Computed values

| formula | symmetry | system | method | remark | result | expt. |
|---|---|---|---|---|---|---|
| Hf2Zn | I4/mmm | - | PBE | - | bulk resistivity × MFP, directional mean 12.38 10⁻¹⁶ Ω m²; ρ0λ within the basal plane 10.56 10⁻¹⁶ Ω m²; out-of-plane (c-axis) ρλ product 18.91 10⁻¹⁶ Ω m²; Poisson's ratio from the Hill-averaged bulk and shear moduli 0.283; polycrystalline longitudinal sound velocity 3.959 km s⁻¹; transverse sound velocity vt of the polycrystalline aggregate 2.178 km s⁻¹ | - |
| NiCu3Al | R3m | - | PBE | - | bulk resistivity × MFP, directional mean 8.813 10⁻¹⁶ Ω m²; ρ0λ within the basal plane 7.781 10⁻¹⁶ Ω m²; out-of-plane (c-axis) ρλ product 11.99 10⁻¹⁶ Ω m² | - |
| TaNbP2 | P-6m2 | - | PBE | - | bulk resistivity × MFP, directional mean 48.38 10⁻¹⁶ Ω m²; ρ0λ within the basal plane 58.17 10⁻¹⁶ Ω m²; out-of-plane (c-axis) ρλ product 36.19 10⁻¹⁶ Ω m²; Poisson's ratio from the Hill-averaged bulk and shear moduli 0.242; polycrystalline longitudinal sound velocity 6.369 km s⁻¹; transverse sound velocity vt of the polycrystalline aggregate 3.715 km s⁻¹ | - |
| RhNiAl2 | P4/mmm | - | PBE | - | bulk resistivity × MFP, directional mean 11.17 10⁻¹⁶ Ω m²; ρ0λ within the basal plane 11.78 10⁻¹⁶ Ω m²; out-of-plane (c-axis) ρλ product 10.13 10⁻¹⁶ Ω m²; Poisson's ratio from the Hill-averaged bulk and shear moduli 0.306; polycrystalline longitudinal sound velocity 6.332 km s⁻¹; transverse sound velocity vt of the polycrystalline aggregate 3.346 km s⁻¹ | - |
| Ru2NiCo | R-3m | - | PBEsol | - | bulk resistivity × MFP, directional mean 4.867 10⁻¹⁶ Ω m²; ρ0λ within the basal plane 4.224 10⁻¹⁶ Ω m²; out-of-plane (c-axis) ρλ product 7.000 10⁻¹⁶ Ω m² | - |
| RuCoNi | I4mm | - | PBEsol | - | bulk resistivity × MFP, directional mean 5.169 10⁻¹⁶ Ω m²; ρ0λ within the basal plane 4.461 10⁻¹⁶ Ω m²; out-of-plane (c-axis) ρλ product 7.573 10⁻¹⁶ Ω m² | - |
| 1T-palladium ditelluride | - | - | PBE+D3(BJ) | - | bulk resistivity × MFP, directional mean 12.06 10⁻¹⁶ Ω m²; ρ0λ within the basal plane 11.73 10⁻¹⁶ Ω m²; out-of-plane (c-axis) ρλ product 12.78 10⁻¹⁶ Ω m²; Poisson's ratio from the Hill-averaged bulk and shear moduli 0.309; polycrystalline longitudinal sound velocity 3.702 km s⁻¹; transverse sound velocity vt of the polycrystalline aggregate 1.945 km s⁻¹ | - |
| Pt2AgIn | P4/mmm | - | PBEsol | - | bulk resistivity × MFP, directional mean 18.97 10⁻¹⁶ Ω m²; ρ0λ within the basal plane 22.25 10⁻¹⁶ Ω m²; out-of-plane (c-axis) ρλ product 14.64 10⁻¹⁶ Ω m²; Poisson's ratio from the Hill-averaged bulk and shear moduli 0.346; polycrystalline longitudinal sound velocity 4.170 km s⁻¹; transverse sound velocity vt of the polycrystalline aggregate 2.023 km s⁻¹ | - |
| ThCr2Si2-type LaCo2P2 | I4/mmm | - | PBEsol | - | bulk resistivity × MFP, directional mean 12.70 10⁻¹⁶ Ω m²; ρ0λ within the basal plane 12.52 10⁻¹⁶ Ω m²; out-of-plane (c-axis) ρλ product 13.07 10⁻¹⁶ Ω m² | - |
| Ti2Ag | P6_3/mmc | lattice parameters set to Ti2Ga values | PBE | - | bulk resistivity × MFP, directional mean 11.00 10⁻¹⁶ Ω m²; ρ0λ within the basal plane 19.85 10⁻¹⁶ Ω m²; out-of-plane (c-axis) ρλ product 5.814 10⁻¹⁶ Ω m² | - |
| IrRhCo2 | P3m1 | - | PBEsol | - | bulk resistivity × MFP, directional mean 6.310 10⁻¹⁶ Ω m²; ρ0λ within the basal plane 5.946 10⁻¹⁶ Ω m²; out-of-plane (c-axis) ρλ product 7.191 10⁻¹⁶ Ω m² | - |
| TiMoN | R3m | - | PBE | - | bulk resistivity × MFP, directional mean 11.51 10⁻¹⁶ Ω m²; ρ0λ within the basal plane 11.61 10⁻¹⁶ Ω m²; out-of-plane (c-axis) ρλ product 11.33 10⁻¹⁶ Ω m²; Poisson's ratio from the Hill-averaged bulk and shear moduli 0.381 | - |
| gamma-molybdenum monocarbide | P-6m2 | - | PBE | - | bulk resistivity × MFP, directional mean 16.75 10⁻¹⁶ Ω m²; ρ0λ within the basal plane 15.62 10⁻¹⁶ Ω m²; out-of-plane (c-axis) ρλ product 19.57 10⁻¹⁶ Ω m²; Poisson's ratio from the Hill-averaged bulk and shear moduli 0.215; polycrystalline longitudinal sound velocity 8.857 km s⁻¹; transverse sound velocity vt of the polycrystalline aggregate 5.337 km s⁻¹ | MoC (phase not stated): Poisson's ratio = 0.2038 (298 K, sample density 7.60 g/cm3, not fully dense) |
| Fe3Mn | Pm-3m | - | PBEsol | doubtful: the cells may be in different spin or electronic states, so their differences needn't come from the stated change | bulk resistivity × MFP, directional mean 3.996 10⁻¹⁶ Ω m² | - |
| PtCo2Si3 | P4/mmm | - | PBEsol | - | bulk resistivity × MFP, directional mean 9.165 10⁻¹⁶ Ω m²; ρ0λ within the basal plane 8.462 10⁻¹⁶ Ω m²; out-of-plane (c-axis) ρλ product 10.99 10⁻¹⁶ Ω m² | - |
| BiNi | P63/mmc | on the lattice of BiPd | PBE | - | bulk resistivity × MFP, directional mean 10.57 10⁻¹⁶ Ω m²; ρ0λ within the basal plane 10.09 10⁻¹⁶ Ω m²; out-of-plane (c-axis) ρλ product 11.66 10⁻¹⁶ Ω m² | - |
| TaIrCoAl | P4mm | - | PBEsol | - | bulk resistivity × MFP, directional mean 9.028 10⁻¹⁶ Ω m²; ρ0λ within the basal plane 9.031 10⁻¹⁶ Ω m²; out-of-plane (c-axis) ρλ product 9.020 10⁻¹⁶ Ω m²; Poisson's ratio from the Hill-averaged bulk and shear moduli 0.296; polycrystalline longitudinal sound velocity 5.307 km s⁻¹; transverse sound velocity vt of the polycrystalline aggregate 2.858 km s⁻¹ | - |
| NbMo2 | I4/mmm | - | PBE | - | bulk resistivity × MFP, directional mean 8.306 10⁻¹⁶ Ω m²; ρ0λ within the basal plane 7.902 10⁻¹⁶ Ω m²; out-of-plane (c-axis) ρλ product 9.252 10⁻¹⁶ Ω m²; Poisson's ratio from the Hill-averaged bulk and shear moduli 0.314; polycrystalline longitudinal sound velocity 6.144 km s⁻¹; transverse sound velocity vt of the polycrystalline aggregate 3.200 km s⁻¹ | - |
| RuNiPt2 | P4/mmm | on the lattice of RuNiCu2 | PBEsol | - | bulk resistivity × MFP, directional mean 4.302 10⁻¹⁶ Ω m²; ρ0λ within the basal plane 4.172 10⁻¹⁶ Ω m²; out-of-plane (c-axis) ρλ product 4.588 10⁻¹⁶ Ω m² | - |